Calculated properties

Task: estimate the rev-vdW-DF2 result for free-standing 2H-WS$_2$ monolayer with Fe at the W site (remark: its spin or shape changed in this method; a lower bound, as the guest's own compounds aren't counted; not checked against measurements).
Answer: defect formation energy in the neutral charge state, W-rich limit, bulk bcc Fe as the Fe reservoir 3.03 eV and defect formation energy in the neutral charge state, S-rich limit, bulk bcc Fe as the Fe reservoir 0.54 eV

Q: What does r²SCAN+rVV10 give for AlN (wurtzite), Ca content 8.33% and Zr content 8.33% of cation sites ((0001) film at +2% biaxial strain, one quasi-random Al40Ca4Zr4N48 cell) (remark: not checked against measurements)?
A: The a-axis lattice constant is 3.271 Å and the c-axis length is 4.962 Å.

Q: What does ωB97X-D3(BJ) give for gaseous ZnCl2(NH3) (name: amminedichlorozinc)?
A: The distance from central Zn to ligand Cl is 2.144 Å, the Zn-N internuclear distance is 2.121 Å, the Cl-Zn-Cl bond angle is 149 degrees, the smallest angle subtended at zinc by its chlorine and nitrogen neighbours is 105 degrees and the largest angle subtended at Zn by Cl and N is 106 degrees.

Q: What does PBEsol on rescaled r²SCAN geometries give for a freestanding 3.92-nm-thick (111)-oriented thin film of cubic Cu (Fm$\bar{3}$m) (19 atomic layers) (remark: not checked against measurements)?
A: The E − E$_{bulk}$ per atom at 0 K is 0.058 eV atom⁻¹ and the (E − E$_{bulk}$)/A at 0 K (A the nominal surface area) is 1.60 J/m².

Task: estimate the PBEsol on HSE06 geometries result for a vacancy–F defect pair (V$_\text{Sn}$–F$_\text{O}$) in tetragonal rutile SnO$_2$ (charge -2, spin 1/2, about C1 symmetry, nucleus: F with 2 Sn at 2.05 to 2.07 Å, part of the defect, 4.54 Å from the atom with the most spin).
Answer: Voronoi atomic spin population ρ 0.000 electrons

Task: estimate the r²SCAN+rVV10 result for SnCl4 adsorbed on bare Si(100), with buckled dimers (p(2×2)) (1.18 nm² cell) (remark: a lower, reacted state exists).
Answer: molecular adsorption energy (negative if bound) -0.48 eV

Task: estimate the rev-vdW-DF2//r²SCAN+rVV10 result for the removal of one surface atom as Pt(g) on initially bare Pt(111), after adsorbing 1.2 Cl per nm² (0.80 nm² cell) (remark: not checked against measurements; an upper bound; r2SCAN+rVV10's magnetism here may be an artefact).
Answer: lowest-energy removal cost among the sites examined, any ligands taken off the surface 6.56 eV

Task: estimate the GGA-PBEsol result for CsCl-type LuCd (Pm$\bar{3}$m) (r2SCAN structure).
Answer: ρ₀λ product (constant mean free path approximation) 11.6 ×10⁻¹⁶ Ω m²

Task: estimate the RPBE//rev-vdW-DF2 result for the reaction RuCp(CO)2* → RuCp(CO)* + CO* on Ru(0001) (remark: this method puts whole depositions too far uphill).
Answer: reaction energy with each species adsorbed separately -0.36 eV

Q: What does ωB97M-V/SMD//B3LYP-D4 with no outer waters give for aqueous [Ga(OH)4]⁻ (tetrahedral, singlet)?
A: The IAO partial charge of Ga is 1.33 e, the mean IAO partial charge on the OH ligands is -0.58 e and the IAO partial charge of the most positively charged hydrogen atom is 0.385 e.

Task: estimate the HSE06 on r²SCAN geometries result for a Zn atom (with a share of the trapped electrons; neighbours O at 1.97, 1.99 and 2.43 Å; nearest metal Zn at 2.42 Å; 3.52 Å from the defect) at interstitial H (charge -1; as a hydroxyl; nearest metals Zn at 2.6 Å, In at 2.7 Å, In at 2.7 Å, In at 2.8 Å and Zn at 3.0 Å) in amorphous indium gallium zinc oxide with an atomic ratio of In:Ga:Zn = 2:1:2 (remark: such values missed their lab check; a learned potential made the glass; metals trap two of the electrons, and in HSE06 such forms are almost never as stable as charge +1; includes a lasting rearrangement of the glass; the sign means little, as η is near 1).
Answer: ⁶⁷Zn quadrupole coupling C_Q (eQV_zz/h) 32.8 MHz and quadrupole asymmetry parameter η 0.91

Q: What does r²SCAN give for an O atom (bonded to 3 In and 1 Zn; 3.76 Å from the defect) at interstitial H (charge -1; as a hydroxyl; nearest metals Zn at 2.4 Å, In at 2.6 Å, In at 2.8 Å, In at 2.9 Å and In at 3.1 Å) in amorphous indium gallium zinc oxide with an atomic ratio of In:Ga:Zn = 5:1:6 (remark: not checked against measurements; a learned potential made the glass; metals trap two of the electrons, and in HSE06 such forms are almost never as stable as charge +1; includes a lasting rearrangement of the glass; without the cell's charged background, about 0.2 eV higher per unit of positive charge; with the core hole its sign may differ)?
A: The O 1s BE shift (initial state only) vs. mean O BE of the defect-free film is 0.55 eV and the initial-state O 1s core-level shift (CLS) from the same atom's binding energy in the pristine structure is -0.20 eV.

Task: estimate the PBEsol on r²SCAN geometries result for Y substituting for B at an intrinsic stacking fault (ISF) on (111) in cubic BN (F$\bar{4}$3m) (charge 0) (remark: not checked against measurements).
Answer: ΔE$_{seg}$ (site adjacent to the fault plane, nearest position, negative = segregation favored) -0.918 eV

Q: What does LAK on r²SCAN geometries give for β-Ga2O3 (C2/m) with H on 1.11% of the O sites (6.3×10²⁰ cm⁻³) (periodic array of neutral dopants, site beside 3 Ga (1 of them tetrahedral), at the undoped r2SCAN lattice, site symmetry m, no spin-orbit coupling) (remark: the same calculation in HSE06 missed its lab check; another form is close in energy, and other methods may prefer it)?
A: The BM shift (undoped host, RBA, same electron density n) is 0.828 eV, the optical effective mass m*$_{opt}$ from rigidly filling the undoped host's conduction band with as many electrons is 0.393 mₑ and the unscreened plasmon energy of the undoped host at matched electron density in the rigid-band approximation (RBA) is 1.49 eV.

Task: estimate the optB88-vdW//rev-vdW-DF2 result for the surface reaction AlH(N(CH$_3$)$_3$)(ads) → Al(N(CH$_3$)$_3$)(ads) + H(ads) on IrAl(110) with Al/Ir termination (remark: this method puts whole depositions too far uphill; a bond is so stretched that an adsorbate may be little more than its pieces).
Answer: reaction energy with each species adsorbed separately -0.32 eV

Q: What does HSE06 (relaxed in HSE06) give for the F_O defect in melt-quenched amorphous InGaZnO$_4$ (quench rate: 270 K/ps) (at an O site originally bonded to Zn at 1.93 Å, In at 2.06 Å, In at 2.13 Å) (remark: a learned potential made the glass; not checked against measurements; one site in one model)?
A: The ΔE for filling V_O with ½F$_2$ (q = 0 → +1, E$_F$ = E$_{CBM}$, negative if favorable) is -4.71 eV and the ΔE for filling V_O with ½F$_2$ (q = +2 → +1, E$_F$ = E$_{CBM}$, negative if favorable) is -4.60 eV.